DFT results

TASK gives HfZr2N4 [#74] a calculated Eg^dir − Eg (TASK) of 0.19 eV. r2SCAN+rVV10 predicts that PbGe2I6 [R-3] has a ΔEf of -0.4 eV/atom. r²SCAN predicts that In7SnO12 [#148] has a net magnetic moment μ of 0.0 Bohr magnetons per atom. phonons alone in r2SCAN, at 300 K predicts that SrCaScN2 [#156] (spin-orbit: if heavy) has an intrinsic (phonon-limited) resistivity ρe-ph at T = 300 K (r²SCAN plus SOC correction, if any) of 6.73 micro-ohm cm and an electron λ_mfp (300 K, r2SCAN, any SOC correction applied) of 68.6 nm. r2SCAN0 gives K2Hf3O6(O2) [#11] a high-frequency dielectric constant of 3.05, a lowest zone-centre optical mode frequency of 69 cm-1 and a maximum zone-center phonon frequency with LO-TO splitting of 987 cm-1. r²SCAN predicts that Ti3SnN [#63] has a modulus of elasticity in shear of 70 GPa and a Young's modulus E of 182 GPa. r2SCAN+rVV10 gives GaAs3 [#160] a bulk modulus of 45 GPa. r²SCAN predicts that BeAl2C2 [#115] has a calculated band-gap energy of 1.6 eV. r2SCAN+D4 predicts that AlSiSe [#166] has a ΔEf of -0.6 eV/atom. r²SCAN gives Na2Mg2Al(PO4)3 [#45] a ρ of 3.42 g/cm^3, an E_hull (compound itself excluded from the hull) of 40 meV per atom and a cohesive energy Ec of 5.39 eV/atom. r²SCAN gives CrB-type ScSi [#63] a bulk modulus of 107 GPa. r2SCAN+D4 predicts that a (0001)-oriented surface of Li4Cu2Te3 [#164] has a specific surface energy of 0.2 J m⁻². evGW0 from r2SCAN predicts that SiS2 [Ibam] has a smallest direct gap from eigenvalue self-consistent GW0 of 6.49 eV. r2SCAN+rVV10 gives HfGeTe [#129] a net magnetic moment μ of 0.0 Bohr magnetons per atom. r²SCAN predicts that ZrC7 [#215] has a V/N of 8 Å³/atom. r2SCAN, with independent particles gives SrLaOs2Ir2Si4 [C222] a 193 nm k value of the film of 2.01, a n_film(193 nm) of 2.12 and a thickness needed to block 193 nm light to OD 3 of 52 nm. r2SCAN+rVV10, from the optical spectrum gives Pt2AuIn3Sn3 [#156] a Drude plasma frequency of 6.02 eV. AMSET without the carriers' screening of phonons (r2SCAN's bands fitted to HSE06's, with spin-orbit coupling) gives CsZnSb [P63/mmc] (temperature: 600, bands: hse06, carriers: holes, doping: 19) a p-type Seebeck coefficient S (10¹⁹ cm⁻³, 600 K, AMSET) of 264 uV/K. r²SCAN gives Mg2OsAg [#225] a net magnetic moment μ of 0.0 Bohr magnetons per atom. r²SCAN gives the (001) surface of Nb2ReO3 [P4/mmm] an E_vac − EF of 4.7 eV. r2SCAN+rVV10 gives RbK2Na6Bi3 [#164] a strongest IR peak position of 82 cm-1, an integrated intensity of the strongest infrared band of 603 km/mol per formula unit, a volume-normalised total infrared band strength of 3.71 km/mol per Å³, a ratio of strongest-line to total infrared intensity (I_max/I_tot) of 45 % and an ω_max(Γ) without LO-TO splitting of 172 cm-1. r²SCAN gives KLa2Ga3Ge5As4O2 [P2/m] a max. principal κL (300 K, BTE, r2SCAN) of 8.85 W/mK. r2SCAN+U predicts that Mg3V2O7(OH)2 [#164] has a bulk modulus of 64 GPa. r²SCAN predicts that the (100) surface of Ti5Ge2N8 [Cmmm] has an E_vac − EF of 4.6 eV. DD-r2SCANH with spin-orbit coupling predicts that RbPbF3 [#161] has a calculated band-gap energy of 6.5 eV. HSE06 gives RbKHfTaON3 [#61] a calculated band-gap energy of 3.3 eV. r²SCAN predicts that CoNi3P8 [R-3] has a ΔEf of -0.4 eV/atom. r²SCAN predicts that a (111)-oriented surface of LiCuSb [#216] has a specific surface energy of 0.8 J m⁻². r²SCAN predicts that Rb2LiGaF6 [#225] has a ρ of 4.42 g/cm^3, an E_hull (compound itself excluded from the hull) of 9 meV per atom and a cohesive energy Ec of 4.18 eV/atom. r2SCAN+U+rVV10 predicts that CuGaCl4 [#112] has a ΔEf of -1.1 eV/atom. GGA-PBEsol predicts that Lu3PtAu2Sn3 [#44] has a ρ of 11.66 g/cm^3, an E_hull (compound itself excluded from the hull) of 4 meV per atom and a DOS at EF of 0.34 per eV per atom. r²SCAN gives SnV6O8F6 [#12] a V/N of 13 Å³/atom.